First-principles data

[DFT (PBE)] tetragonal ruthenium tungsten oxide RuWO5 (space group #107), at p = 3 GPa: magnetic moment = 0.1 μB per atom
[DFT (PBE)] FeBC (space group P-6m2): lattice constant a = 2.734 Å, lattice constant c = 3.690 Å, density = 5.469 g/cm³, mean distance to the nearest neighbour = 1.862 Å
[PBE0@PBE] KNaTa2O6 (space group P4/mmm), -1.2% biaxial strain in the (110) plane: calculated smallest direct gap = 4.839 eV
[DFT (PBE)] monoclinic Ca2Ag3Ga3 intermetallic (space group #6), biaxially strained by +1.5% in the (010) plane: calculated band gap = 0.0 eV